| crystal | symmetry | functional | bulk modulus B [GPa] |
|---|---|---|---|
| triclinic Br₂PtSe₆ | P1̄, #2 | rVV10 | 23 |